Formula & Symmetry & System & Functional & Remark & Result \\
\hline
Hf$_{2}$CN & P4/mmm & - & AM05 & - & density of states within about 0.2 eV of the Fermi level 0.216 states/eV per atom; mean Fermi velocity 9.061 10⁵ m/s \\
C54 TiGe$_{2}$ & Fddd & (100) face, thickness t = 4.9 Å & r²SCAN+D3(BJ)-ATM & - & density of states within about 0.2 eV of the Fermi level 0.497 states/eV per atom \\
rhombohedral Sb & R-3m & (0001) surface, 14.7 Å film & PBE+D3(BJ) & doubtful & density of states within about 0.2 eV of the Fermi level 0.123 states/eV per atom \\
AgGaSeTe & P3m1 & - & DFT-PBEsol & - & density of states within about 0.2 eV of the Fermi level 0.367 states/eV per atom; mean Fermi velocity 6.468 10⁵ m/s \\
AuCuAl$_{2}$ & P2$_{1}$/m & - & DFT-PBEsol & - & density of states within about 0.2 eV of the Fermi level 0.232 states/eV per atom \\
NbSe$_{2}$ & P6$_{3}$/mmc & ultrathin sheet, number of layers: 3 & DFT (LDA) & - & density of states within about 0.2 eV of the Fermi level 0.913 states/eV per atom \\
ordered Hf$_{0.5}$Zr$_{0.5}$SeTe & Pm & - & DFT-PBE & - & density of states within about 0.2 eV of the Fermi level 0.202 states/eV per atom \\
L12 Ni$_{3}$Pt & Pm-3m & (111) face, thickness t = 6.3 Å & revPBE & - & density of states within about 0.2 eV of the Fermi level 1.790 states/eV per atom; spin polarisation near the Fermi level -76.24 %; largest spin moment on one atom 0.866 μB \\
ordered Ta$_{0.5}$Nb$_{0.5}$ & Pm-3m & (110) face, thickness t = 13.9 Å & RPBE & - & density of states within about 0.2 eV of the Fermi level 1.305 states/eV per atom \\
TiMoN$_{2}$ & P-6m2 & (11-20) face, thickness t = 5.7 Å & DFT-PBEsol & - & density of states within about 0.2 eV of the Fermi level 0.733 states/eV per atom \\
NbSiC$_{2}$ & P6$_{3}$mc & (11-20) face, thickness t = 4.8 Å & DFT-PBEsol & - & density of states within about 0.2 eV of the Fermi level 0.243 states/eV per atom \\
TiSnSSe$_{3}$ & Pm & ultrathin sheet, number of layers: 3 & r²SCAN+SOC & - & density of states within about 0.2 eV of the Fermi level 0.202 states/eV per atom \\
LaPtNiSi$_{2}$ & I4mm & - & WC & - & density of states within about 0.2 eV of the Fermi level 0.435 states/eV per atom \\
FeSb2 & Pnnm & - & DFT-PBEsol & doubtful & density of states within about 0.2 eV of the Fermi level 0.491 states/eV per atom \\
Li$_{2}$ZnSi$_{3}$ & P3m1 & - & rSCAN & - & density of states within about 0.2 eV of the Fermi level 0.178 states/eV per atom \\
rock-salt YSb & Fm-3m & (001) surface, 18.6 Å film & DFT (LDA) & - & density of states within about 0.2 eV of the Fermi level 0.122 states/eV per atom \\